Simulation summary

Crystal & System & Functional & Remark & Result \\
\hline
the gas-phase reaction MoH2Cp2 → MoCp2 + H2 & - & optB88-vdW//PBE0-D3(BJ) & not checked against measurements & reaction enthalpy at 298 K 127.6 kJ/mol \\
gas-phase reaction In(OMe) → InH + HCHO & - & ωB97M-V//PBE0-D3(BJ) & not checked against measurements & reaction enthalpy at 298 K 180.8 kJ/mol; Gibbs energy of reaction at 298 K and 1 bar 145 kJ/mol; Gibbs energy of reaction at 500 K and 1 bar 119 kJ/mol; Gibbs energy of reaction at 700 K and 1 bar 92 kJ/mol \\
the gas-phase reaction TaCl4(OMe) → TaHCl4 + HCHO & - & r²SCAN-D4//PBE0-D3(BJ) & not checked against measurements & reaction enthalpy at 298 K 249.4 kJ/mol \\
gas-phase conversion of Rh(acac)(cod) to RhH(SiH$_{3}$)(acac)(cod) via oxidative addition of SiH$_{4}$ & acac: acetylacetonate, cod: 1,5-cyclooctadiene & r²SCAN-D4//ωB97X-D3(BJ) & the same calculation in ωB97M-V missed its lab check on transition metals' reaction enthalpies; a species has a lower, rearranged form & reaction enthalpy at 298 K 2.9 kJ/mol \\
the gas-phase reaction AlI3 + HF → AlFI2 + HI & - & r²SCAN-D4//PBE0-D3(BJ) & - & reaction enthalpy at 298 K -34.9 kJ/mol \\
gas-phase addition of N$_{2}$H$_{4}$ to WOCl$_{4}$ to form W(NH$_{2}$NH)(OH)Cl$_{4}$ & - & PBE0-D3(BJ)//ωB97X-D3(BJ) & not checked against measurements & reaction enthalpy at 298 K -38.4 kJ/mol \\
the gas-phase reaction CH3NC(CH3)NCH2 → CH3C(N)NCH2 + CH3 & - & r²SCAN+rVV10//PBE0-D3(BJ) & not checked against measurements & reaction enthalpy at 298 K 287.9 kJ/mol \\
vapor-phase abstraction reaction of SiH$_{4}$ with bromine atoms producing SiH$_{3}$ and HBr & - & CCSD(T)//ωB97X-D3(BJ) & - & reaction enthalpy at 298 K 18.3 kJ/mol \\
gas-phase reaction SiH3CH2CHCH2 → CH2CCH2 + SiH4 & - & r²SCAN-D4//PBE0-D3(BJ) & not checked against measurements & reaction enthalpy at 298 K 152.5 kJ/mol \\
gas-phase reaction Ti(N(CH3)2)4 + SiH(NH2)3 → TiH(N(CH3)2)3 + Si(NH2)3(N(CH3)2) & second reactant: a molecular model of a hydride on nitride; surface modeled: silicon nitride & r²SCAN-D4//ωB97X-D3(BJ) & not checked against measurements & reaction enthalpy at 298 K 31.4 kJ/mol \\
the gas-phase reaction BBr3 + H2O → BBr2(OH) + HBr & - & ωB97M(2)//PBE0-D3(BJ) & - & reaction enthalpy at 298 K -66.4 kJ/mol \\
gas-phase reaction Se(NHMe)2 → SeH(NHMe) + HN=CH2 & - & PBE0-D3(BJ) & not checked against measurements & reaction enthalpy at 298 K 82.0 kJ/mol; reaction entropy at 298 K and 1 bar 170 J/(mol K) \\
the gas-phase abstraction NbI5 + H → NbI4 + HI & - & PW6B95-D3(BJ)//ωB97X-D3(BJ) & the same calculation in ωB97M-V missed its lab check on transition metals' reaction enthalpies & reaction enthalpy at 298 K -160.2 kJ/mol \\
gas-phase reaction PH2(tBu) + HF → PH(tBu)F + H2 & - & ωB97M-V//PBE0-D3(BJ) in PySCF & - & reaction enthalpy at 298 K -17.0 kJ/mol \\
gas-phase reaction Al(C2H5)2(EtCp) → Al(cyclo[C(CH2CH2)CHCHCHCH])(C2H5) + C2H6 & - & PBE0-D3(BJ) & not checked against measurements & reaction enthalpy at 298 K 55.3 kJ/mol; reaction entropy at 298 K and 1 bar 138 J/(mol K) \\
gas-phase reaction SiBr2Cl2 → SiBrCl2 + Br & - & PBE0-D3(BJ) & - & reaction enthalpy at 298 K 365.8 kJ/mol; reaction entropy at 298 K and 1 bar 147 J/(mol K) \\
gas-phase reaction Al(CH3CH(CH2)CH3)2(iPr-amd) → Al(CH3CH(CH3)NC(CH3)NCHCH3)(CH3CH(CH2)CH3)2 + CH3 & iPr-amd: N,N'-diisopropylacetamidinate & ωB97M-V//PBE0-D3(BJ) & not checked against measurements & reaction enthalpy at 298 K 325.6 kJ/mol \\
formation of atomic Cu and SiH$_{3}$Cl from CuCl and SiH$_{3}$ by gas-phase abstraction & - & ωB97M-V//ωB97X-D3(BJ) & this method missed its lab check on transition metals' reaction enthalpies & reaction enthalpy at 298 K -90.9 kJ/mol; Gibbs energy of reaction at 100 °C and 1 bar -76.9 kJ/mol; Gibbs energy of reaction at 200 °C and 1 bar -73.0 kJ/mol; Gibbs energy of reaction at 300 °C and 1 bar -69.3 kJ/mol; Gibbs energy of reaction at 400 °C and 1 bar -65.5 kJ/mol \\
gas-phase reaction Zn(C2H5)I → ZnHI + C2H4 & - & ωB97M-V//PBE0-D3(BJ) & not checked against measurements & reaction enthalpy at 298 K 104.6 kJ/mol \\
the gas-phase reaction SeH(nPr) → SeH2 + propene & - & PBE0-D3(BJ) & not checked against measurements & reaction enthalpy at 298 K 87.1 kJ/mol; reaction entropy at 298 K and 1 bar 148 J/(mol K) \\
gas-phase reaction Ti(NEt2)4 → TiH(NEt2)3 + EtN=CHMe & - & r²SCAN-D4//PBE0-D3(BJ) & not checked against measurements & reaction enthalpy at 298 K 162.6 kJ/mol \\
gas-phase reaction Si(NMe2)3(OiPr) → Si(NMe2)3(OH) + propene & - & r²SCAN-D4//PBE0-D3(BJ) & not checked against measurements & reaction enthalpy at 298 K 68.6 kJ/mol \\
gas-phase reaction Ir(CH$_{2}$CHCH$_{2}$)(CO)$_{3}$ + N$_{2}$H$_{4}$ → Ir(NH$_{2}$NH)(CO)$_{3}$ + CH$_{3}$CHCH$_{2}$ & - & r²SCAN-D4//ωB97X-D3(BJ) & the same calculation in ωB97M-V missed its lab check on transition metals' reaction enthalpies & reaction enthalpy at 298 K 16.4 kJ/mol \\
gas-phase reaction MoCl6 + H2O → MoCl5(OH) + HCl & - & CCSD(T)//PBE0-D3(BJ) & not checked against measurements & reaction enthalpy at 298 K -11.3 kJ/mol \\